First-principles data

DFT (r2SCAN) run on platinum dialuminide [No. 225], fluorite-type structure, at 4 GPa hydrostatic pressure, shear on (001) along [110] with other stresses relaxed, stress and strain relative to the pressurized state finished: distance between the Al-Al neighbours that the load stretches most (at 0% shear strain) = 2.924 Å, distance between the Al-Al neighbours that the load stretches most (at 1.4% shear strain) = 2.941 Å, distance between the Al-Al neighbours that the load stretches most (at 3.5% shear strain) = 2.970 Å, distance between the Al-Al neighbours that the load stretches most (at 7% shear strain) = 3.021 Å
DFT (r2SCAN) run on copper dialuminide [No. 140], C16-type, sheared along [001] on the (110) plane, remaining stresses relaxed to zero finished: distance between the Al-Al neighbours that the load stretches most (at 17.5% shear strain) = 2.969 Å, distance between the Al-Al neighbours that the load stretches most (at 21% shear strain) = 3.030 Å, distance between the Al-Al neighbours that the load stretches most (at 22.8% shear strain) = 3.064 Å